Calculated properties

[MS1] NbVO5 in P2_1/m (remark: doubtful: it includes the strain energy of another functional's geometry): energy of mixing from V2O5 and Nb2O5 in the P21/m structure = 29.30 meV/atom
[r²SCAN] PtPd6Au in P4/mmm, Cu_Pt center, 1 of 4 replaced: substitution energy = -0.21 eV